| Formula | System | Theory | Remark | ¹⁷O QCC (C_Q) [MHz] |
|---|---|---|---|---|
| amorphous InGaZnO4 (a-InGaZnO4) | O atom (bonded to 1 In, 1 Ga and 2 Zn; 2.74 Å from the defect) at an O vacancy holding two H (charge 0; as two H on metals; the missing O was bonded to 1 Ga and 2 Zn; nearest metals Zn at 1.5 Å, Zn at 2.7 Å, Zn at 2.8 Å, Zn at 3.5 Å and Ga at 3.5 Å) | LAK on r²SCAN geometries | such values missed their lab check; a learned potential made the glass; the structure isn't a minimum in HSE06; includes a lasting rearrangement of the glass | -1.38 |